Computed values

| compound | symmetry | method | calculated band-gap energy [eV] |
|---|---|---|---|
| Al₈B₄C₃ | R3̄c | r2SCAN | 0.59 |